First-principles data

N substituting for O (site 1 of 2) in Mg3TeO6 (space group R-3) (1 in 24) was studied in DFT-r2SCAN (remark: doubtful: it includes the strain energy of another functional's geometry), where its energy of substitution equals 5.37 eV. Within DFT-r2SCAN, W_{Nb} (6-fold site) in Nb3B2 (space group P4/mbm, tetragonal) (1 in 18) is found to have an energy of substitution of 0.55 eV. Within DFT-PBEsol, Ge_{Sb} (next to 6 Sb) in BiSb3 (space group R3m, rhombohedral) (1 in 21) is found to have an energy of substitution of 0.25 eV. Ag_{Mg} in MgB2TiO6 (space group R-3, rhombohedral) (1 in 4) was studied in AM05 (remark: doubtful: it includes the strain energy of another functional's geometry), where its energy of substitution equals 6.48 eV. Within DFT-PBE, Mn_{Ti} in TiTaNbC3 (space group P3m1, trigonal) (1 in 4) is found to have an energy of substitution of 3.05 eV. Ti_{Cr} in alpha-elemental chromium (1 in 32) was studied in PET-OMat-S (machine-learned potential), where its energy of substitution equals 0.00 eV. Within PET-OMat-S (machine-learned potential), Sn_{Al} (next to 2 Al, 4 Cu and 4 Ru) in RuCuAl3 (space group I4mm, tetragonal) (1 in 15) is found to have an energy of substitution of 1.53 eV. Y_{La} in LaIn3 (space group Pm-3m, cubic) (1 in 8) was studied in PET-MAD-S 1.6 (machine-learned potential), where its energy of substitution equals 0.28 eV. Si_{Ga} in In2GaAlAs4 (space group R3m, rhombohedral) (1 in 4) was studied in DFT-PBEsol, where its energy of substitution equals 1.14 eV. Au_{Hg} in LiMgPdHg (space group F-43m, cubic) (1 in 8) was studied in DFT-PBE, where its energy of substitution equals -0.31 eV. Within MACE-MPA-0 (machine-learned potential), N_{O} (site 6 of 8) in HfZr2TiO8 (space group Pm, monoclinic) (1 in 16) is found to have an energy of substitution of 5.10 eV. Ga_{Zn} in Zn2Al5 (space group C2/m, monoclinic) (1 in 10) was studied in DFT (LDA) (remark: doubtful: it includes the strain energy of another functional's geometry), where its energy of substitution equals 0.05 eV. Within DFT-PBEsol, N_{O} in rutile ruthenia (1 in 16) is found to have an energy of substitution of 2.26 eV. Within PET-OMat-S (machine-learned potential), vanadium incorporated on the tungsten sublattice in WMoSeTe3 (space group P3m1, trigonal) (1 in 4) (remark: doubtful: it includes the strain energy of another functional's geometry) is found to have an energy of substitution of -0.67 eV. Within PET-OMAD-S (machine-learned potential), Mg_{Zn} in β-brass (CuZn) (space group Pm-3m, cubic) (1 in 16) is found to have an energy of substitution of 0.12 eV. Al substituting for Si (site 1 of 4) in TiTaSi4 (space group C2) (1 in 20) was studied in PW91 (remark: doubtful: it includes the strain energy of another functional's geometry), where its energy of substitution equals -0.37 eV. Se_{N} (site 1 of 3) in Ti6CN5 (space group P-1, triclinic) (1 in 10) was studied in DFT (LDA) (remark: doubtful: it includes the strain energy of another functional's geometry), where its energy of substitution equals 5.86 eV. As_{Ge} in ordered PtGe0.5Si0.5 (space group Pmc2_1, orthorhombic) (1 in 8) was studied in DFT-PBEsol, where its energy of substitution equals 0.80 eV. Within DFT-PBEsol, Cd_{In} (3-fold site) in In2NAs (space group R3m, rhombohedral) (1 in 14) is found to have an energy of substitution of 0.26 eV. Within DFT-PBEsol, Al_{Si} (site 1 of 2) in HfZrSi2O8 (space group I-4m2, tetragonal) (1 in 6) is found to have an energy of substitution of 2.86 eV. Sn_{Ga} in CGSe (space group P3m1, trigonal) (1 in 9) was studied in PBE+D3(BJ) (remark: doubtful: it includes the strain energy of another functional's geometry), where its energy of substitution equals 0.59 eV. Within r2SCAN+SOC, Zr_{Hf} in HfNbC2 (space group P4/mmm, tetragonal) (1 in 8) (remark: doubtful: it includes the strain energy of another functional's geometry) is found to have an energy of substitution of 0.20 eV. Mg substituting for Lu in LaY2LuO6 (space group P3m1) (1 in 4) was studied in vdW-DF (remark: doubtful: it includes the strain energy of another functional's geometry), where its energy of substitution equals 4.44 eV. As substituting for Se in Se (space group P3121) (1 in 27) was studied in PBE+D3(BJ), where its energy of substitution equals 0.23 eV.